AgCu2In5 (Cm, monoclinic) (biaxially strained by -2.4% in the (001) plane, cell otherwise fixed) was studied in HSE12 (remark: doubtful: the k-mesh, or the interpolation on it, may be too coarse), where its near-Fermi-level density of states (DOS, window half-width ≈ 0.2 eV) equals 0.257 states/eV per atom.

Within LAK, LaIrGa5 (P4/mmm) is found to have a near-Fermi-level density of states (DOS, window half-width ≈ 0.2 eV) of 0.274 states/eV per atom.

Sn3Te4 (C2/m, monoclinic) was studied in vdW-DF2 (remark: doubtful: it relaxed to a cell whose proportions differ from the given one's by over 8%), where its near-Fermi-level density of states (DOS, window half-width ≈ 0.2 eV) equals 0.428 states/eV per atom.

Within HLE17, V3Cr2 (I4/mmm, tetragonal) is found to have a near-Fermi-level density of states (DOS, window half-width ≈ 0.2 eV) of 1.049 states/eV per atom.

TaPt3 (Pm-3m, cubic) was studied in MS2, where its near-Fermi-level density of states (DOS, window half-width ≈ 0.2 eV) equals 1.220 states/eV per atom and its average Fermi velocity equals 2.627 10⁵ m/s.

Lu4CS3 (Cmmm) was studied in PBEsol, where its near-Fermi-level density of states (DOS, window half-width ≈ 0.2 eV) equals 0.249 states/eV per atom.

Co5PdNi2 (R3m, rhombohedral) (15 GPa) was studied in r2SCAN, where its near-Fermi-level density of states (DOS, window half-width ≈ 0.2 eV) equals 0.873 states/eV per atom, its DOS spin polarization near E_F equals -68.97 % and its largest local spin magnetic moment μ_spin equals 1.946 Bohr magnetons.

Within HSE06, TaWIrNi5 (Amm2, orthorhombic) is found to have a near-Fermi-level density of states (DOS, window half-width ≈ 0.2 eV) of 0.333 states/eV per atom.

TiIr2Ga (I4/mmm, tetragonal) (-3% [001] uniaxial strain, lateral dimensions fixed) was studied in LDA, where its near-Fermi-level density of states (DOS, window half-width ≈ 0.2 eV) equals 0.251 states/eV per atom and its average Fermi velocity equals 6.884 10⁵ m/s.

Ga3P2As (Immm, orthorhombic) was studied in HSE06, where its near-Fermi-level density of states (DOS, window half-width ≈ 0.2 eV) equals 0.430 states/eV per atom.

Within r2SCAN, HfFe2Al (Fm-3m, cubic) (remark: doubtful: the run may have ended in a false, metastable or unconverged electronic or spin state) is found to have a near-Fermi-level density of states (DOS, window half-width ≈ 0.2 eV) of 1.173 states/eV per atom, an average Fermi velocity of 2.356 10⁵ m/s, a DOS spin polarization near E_F of -54.48 % and a largest local spin magnetic moment μ_spin of 2.451 Bohr magnetons.

KGaOSe (Pmm2, orthorhombic) was studied in r²SCAN+D4, where its near-Fermi-level density of states (DOS, window half-width ≈ 0.2 eV) equals 0.144 states/eV per atom.

Cr2PdS6 (P-31m, trigonal) (2 GPa) was studied in vdW-DF2, where its near-Fermi-level density of states (DOS, window half-width ≈ 0.2 eV) equals 0.466 states/eV per atom, its DOS spin polarization near E_F equals 66.61 % and its largest local spin magnetic moment μ_spin equals 2.277 Bohr magnetons.

Within r2SCAN, Mn3FeB3C (Pm, monoclinic) (biaxially strained by +2.4% in the (001) plane, cell otherwise fixed) is found to have a near-Fermi-level density of states (DOS, window half-width ≈ 0.2 eV) of 0.406 states/eV per atom, a DOS spin polarization near E_F of 4.75 % and a largest local spin magnetic moment μ_spin of 2.635 Bohr magnetons.

Within r2SCAN, SrCd2Pt (Cmcm, orthorhombic) is found to have a near-Fermi-level density of states (DOS, window half-width ≈ 0.2 eV) of 0.458 states/eV per atom.

BaCaPd2Si2 (P4mm) (on the lattice of BaCaNi2Si2) was studied in r2SCAN, where its near-Fermi-level density of states (DOS, window half-width ≈ 0.2 eV) equals 0.608 states/eV per atom.

Within PBEsol, Ti5VAlC3 (R3m, rhombohedral) (uniaxial strain ε = +1% along [0001]) is found to have a near-Fermi-level density of states (DOS, window half-width ≈ 0.2 eV) of 0.604 states/eV per atom, a DOS spin polarization near E_F of 15.71 % and a largest local spin magnetic moment μ_spin of 0.408 Bohr magnetons.

MgCu2Zn3Si2 (P3m1, trigonal) was studied in TPSS, where its near-Fermi-level density of states (DOS, window half-width ≈ 0.2 eV) equals 0.275 states/eV per atom.

Within HSEsol, Sc2HfO (P63/mmc) is found to have a near-Fermi-level density of states (DOS, window half-width ≈ 0.2 eV) of 0.587 states/eV per atom.

Within HSE06, NbPtS3Se (P3m1, trigonal) is found to have a near-Fermi-level density of states (DOS, window half-width ≈ 0.2 eV) of 0.320 states/eV per atom.

Within HISS+SOC, C54 TiGe2 (uniaxial strain ε = +3% along [100]) is found to have a near-Fermi-level density of states (DOS, window half-width ≈ 0.2 eV) of 0.254 states/eV per atom, a strain energy per atom of 9.144 meV/atom and a uniaxial stress (tension positive) of 6.297 GPa.

MgAu5P (P4/mmm, tetragonal) was studied in PBEsol+D3(BJ), where its near-Fermi-level density of states (DOS, window half-width ≈ 0.2 eV) equals 0.349 states/eV per atom.

Zr5Si4 (R-3m, rhombohedral) (+2.25% equibiaxial strain in (0001)) was studied in WC, where its near-Fermi-level density of states (DOS, window half-width ≈ 0.2 eV) equals 0.391 states/eV per atom.

Within HSE06, Tl2Se (P-3m1, trigonal) (lattice parameters set to In2Se values) is found to have a near-Fermi-level density of states (DOS, window half-width ≈ 0.2 eV) of 0.134 states/eV per atom.